[MS1] SrIn (space group P63/mmc) (remark: doubtful): DOS within ~0.2 eV of EF = 0.590 states/eV per atom
[r²SCAN] Ag2HgSnSe4 (space group Pmn21), +2% uniaxial strain along [001], other dimensions held: average distance from each atom to its closest neighbor = 2.603 Å, minimum first-shell distance around Hg = 2.673 Å, longest Hg bond length in the first coordination shell = 2.742 Å
[GGA-PBEsol] TaK2Br6 (space group Fm-3m), -1.5% biaxial strain in the (001) plane: volume = 30.2 Å³ per atom
[AM05] RbMg4Sb3 (space group P4/mmm), +0.5% uniaxial strain along [001]: hole eff. mass (directional harmonic avg.) = 0.548 m_0, E_strained − E_unstrained = 0.064 meV per atom, uniaxial stress σ (positive in tension) = 0.143 GPa
[HSE] SnInAu (space group C2/m): calculated energy gap = 0.00 eV
[GGA-PBEsol] Pd2Pt2Co (space group I4/mmm), at 5 GPa: cell parameter a = 2.688 Å, c-axis length = 18.97 Å, crystal density = 16.04 g/cm3, average distance from each atom to its closest neighbor = 2.623 Å, minimum first-shell distance around Co = 2.580 Å, longest Co bond length in the first coordination shell = 2.688 Å
[vdW-DF-cx] 3R-NbS2: volume = 18.9 Å³ per atom
[GAM] ordered Sn0.5Ge0.5S0.25Se0.75 (space group I4/mmm): wavenumber of the lowest-lying optical phonon at the Brillouin zone centre (negative if imaginary) = -165.1 1/cm
[GGA-PBEsol] Cd2Mg6S5Te3 (space group P3m1), +1% biaxial strain in the (0001) plane: hole eff. mass (directional harmonic avg.) = 0.335 m_0, E_strained − E_unstrained = 1.227 meV per atom, average in-plane stress (σxx + σyy)/2 (tensile > 0) = 0.786 GPa
[MACE-MPA-0 (machine-learned potential)] RuPdMgGe2 (space group I-4m2): volume = 17.6 Å³ per atom
[SOGGA11] AlAgMg2S4 (space group I-4): calculated energy gap = 2.30 eV
[PET-OMat-S (machine-learned potential)] Sn2CdSe2Te (space group I4/mmm) (remark: without LO-TO splitting): highest optical phonon frequency at Γ = 104 1/cm
[MACE-MPA-0 (machine-learned potential)] Ag2Te3 (space group Fdd2): wavenumber of the lowest-lying optical phonon at the Brillouin zone centre (negative if imaginary) = 15.52 1/cm
[BLYP] Y5SiS4 (space group I4/m): enthalpy of formation = -1.95 eV per atom
[DFT-LDA] AlCdCuSe3 (space group Cm) (remark: doubtful: the gap is so narrow that the bands may be crossed or inverted): calculated Eg^dir = 0.089 eV
[GGA-PBEsol] Cu6CaSi2 (space group P4/mmm): bulk elastic modulus = 121 GPa